Computed values

formula & space group & case & functional & mean distance to the nearest neighbour [Å] & shortest distance from Al to its first shell of neighbours [Å] & longest distance from Al to its first shell of neighbours [Å] \\
\hline
Al1 In1 S3 & R3c, #161 & (0001) biaxial strain, ε$_{∥}$ = +2%, ε$_{⊥}$ = 0 & DFT (PBEsol) & 2.457 & 2.430 & 2.516 \\